When GaAlN2 in Pmn21, orthorhombic is calculated with r2SCAN+rVV10, the incompressibility is 206 GPa.
When CsFe2As2 in I4/mmm, tetragonal is calculated with r²SCAN, the incompressibility is 35 GPa.
When Hf2Zr3Pt3 in P63/mcm, hexagonal is calculated with r²SCAN, the incompressibility is 159 GPa.
We ran r²SCAN on YGe4 in Cmmm, orthorhombic and found that its incompressibility is 80 GPa.
When CsRb5BaSi8O20 in Pm is calculated with r²SCAN, the incompressibility is 45 GPa.
When CuGaAl4Se8 in P-42m is calculated with r²SCAN, the incompressibility is 45 GPa.
We ran r2SCAN+rVV10 on Ca4(O2)F6 in Cmmm, orthorhombic and found that its incompressibility is 93 GPa.
We ran r²SCAN on CdIn2TiO6 in R3, rhombohedral and found that its incompressibility is 173 GPa.
We ran r²SCAN on CsCuPTe2Se in P21/c, monoclinic and found that its incompressibility is 15 GPa.
We ran r²SCAN on Ba3AlO4 in I4/mcm, tetragonal and found that its incompressibility is 76 GPa.
We ran r²SCAN on AgCdGaTeSe2 in C2221, orthorhombic and found that its incompressibility is 50 GPa.
When K2NaSbS4 in I-42m, tetragonal is calculated with r2SCAN+rVV10, the incompressibility is 22 GPa.